Simulation summary

formula, space group, functional, remark, result
Bi3Ta12MoO36, "P1, triclinic", DFT (r2SCAN), the magnetic order is undecided, highest magnetic moment on any atom 1.59 μB; μ_0M_s 0.05 T; magnetic energy difference ΔE = E_other − E_FM (lowest-energy other order) 0.0 meV per magnetic atom
AgMg2InSe4, Cm, hybrid DFT (HSE06), -, magnetic moment 0.0 μB/atom